Within DFT (PBEsol), Si2CN4 (No. 41) ((001)-plane biaxial strain: +2.4%, cell clamped out of plane) is found to have a computed smallest direct gap of 4.302 eV.
Within r2SCAN meta-GGA, Sc2GaAlO6 (No. 146) is found to have a computed smallest direct gap of 4.949 eV.
ferroelectric LiTaO3 (No. 161) was studied in GW (G0W0 from PBEsol), where its computed smallest direct gap equals 5.538 eV. Experimentally, it has a smallest direct gap of 4.9 eV (298 K).
W3MoO12 (Pmm2) (+0.75% biaxial strain in the (100) plane) was studied in HSE06@PBE, where its computed smallest direct gap equals 2.000 eV.
Within DFT (PBE), Pb2TiSnO6 (No. 107) ((001)-plane biaxial strain: -1.5%, cell clamped out of plane) is found to have a computed smallest direct gap of 2.727 eV.
Ge2SiN4 (No. 9) (ε_biax = +0.75% in the (001) plane) was studied in PBE0@PBE, where its computed smallest direct gap equals 4.810 eV.
rock-salt NaF (Fm-3m) (+2% biaxial strain in the (001) plane) was studied in r2SCAN meta-GGA, where its computed smallest direct gap equals 7.210 eV. When unstrained NaF (NaCl structure, Fm-3m) is measured, the band gap is 11.6 eV.
Within HSE06@PBE, Cs4AlNbBr12 (No. 166) is found to have a computed smallest direct gap of 1.742 eV.
CdZn2S2Se (P3m1) (+2.4% biaxial strain in the (0001) plane, other dimensions held) was studied in DFT (PBEsol), where its computed smallest direct gap equals 0.630 eV.
Within SCAN, alpha-WO3 (No. 129) is found to have a computed smallest direct gap of 0.932 eV. When WO3 (P21/c) is measured, the smallest direct gap is 3.5 eV (direct optical gap, photoelectrochemical).
Within PBE0@PBE, Ge2Sb2S2Te3 (Cm) (at 6 GPa) (remark: doubtful: the step to a band edge, which was taken from another method's bands, may not hold here) is found to have a computed smallest direct gap of 0.972 eV.
Within PBEsol0, CuPt-type In0.5Ga0.5As (ε_biax = +2% in the (0001) plane) is found to have a computed smallest direct gap of 0.972 eV. In experiments on In0.5Ga0.5As (alloy, F-43m), the band gap is 0.72 eV (polycrystal, 300 K, direct, n = 5e16 to 2.5e18 cm-3, photoconductivity).